Simulation summary

Compound & Case & Method & Remark & Result \\
\hline
amorphous SiO2 with 4.1×10¹⁴ OH/cm² & reaction O-[C10H23Si]* + MoO2Cl2 → O-MoOCl2(O[C10H23Si])* at a full inhibitor layer of (dimethylamino)dimethyl(octyl)silane (bound by SiMe2(nOct)(NMe2) + H* → SiC10H23* + C2H7N; 2.8 per nm²), surface cell area 1.45 nm² & r2SCAN+rVV10 & not checked against measurements; one patch of a glass that a learned potential made; the slab has a lower form & reaction energy (from the separated reactants to the adsorbed products) -0.24 eV \\
amorphous HfO2 with 6.7 OH per nm² & reaction GaCl3 → GaCl2* + Cl* at a full inhibitor layer of (dimethylamino)trimethylsilane (bound by SiMe3(NMe2) + H* → SiC3H9* + C2H7N; 2.5 per nm²), less one molecule per cell,, 1.19 nm² cell & r2SCAN+rVV10 & not checked against measurements; one patch of a glass that a learned potential made & reaction energy (from the separated reactants to the adsorbed products) -2.20 eV \\
clean (100)-oriented TiN surface & reaction [C6H6N]* + Si2Cl6 → Cl* + [C6H6N]Si(SiCl3)Cl2 at a full inhibitor layer of aniline (bound by aniline → C6H6N* + ½ H2; 4.5 per nm²), surface cell area 1.78 nm² & optB88-vdW//r2SCAN+rVV10 & not checked against measurements; its electronic state is in doubt; other bonds change too & reaction energy (from the separated reactants to the adsorbed products) -0.83 eV \\
a-Si3N4 with an areal density of 4.3 per nm² for NH2 and 4.3 per nm² for NH & reaction N-H* + Ru(EtCp)2 → N-Ru(EtCp)* + EtCpH (Ru(EtCp)2 = bis(ethylcyclopentadienyl)ruthenium) at a full inhibitor layer of (3-aminopropyl)triethoxysilane (bound by APTES → SiC9H22NO3* + H*; 1.7 per nm²), less one molecule per cell,, surface cell area 1.16 nm² & rev-vdW-DF2//r2SCAN+rVV10 & not checked against measurements; its edge-sharing tetrahedra may be unusually reactive; one patch of a glass that a learned potential made; the slab has a lower form & reaction energy (from the separated reactants to the adsorbed products) 1.10 eV \\
clean (0001) facet of Ru & reaction RuO4 → RuO4* (between the inhibitors) at a full inhibitor layer of 1-hexyne (bound by BuCCH → C6H9* + ½ H2; 6.3 per nm²), less one molecule per cell,, surface cell area 1.57 nm² & rev-vdW-DF2//r2SCAN+rVV10 & not checked against measurements & reaction energy (from the separated reactants to the adsorbed products) -1.65 eV \\
clean (111) facet of Cu & reaction [C6H6N]* + Ta(NMe2)5 → NMe2* + [C6H6N]Ta(NMe2)4 (Ta(NMe2)5 = pentakis(dimethylamido)tantalum) at a full inhibitor layer of aniline (bound by aniline → C6H6N* + ½ H2; 5.4 per nm²), less one molecule per cell,, surface cell area 1.48 nm² & r2SCAN+rVV10 & not checked against measurements; a surface atom is drawn up, over an unknown barrier & reaction energy (from the separated reactants to the separated products) 2.08 eV \\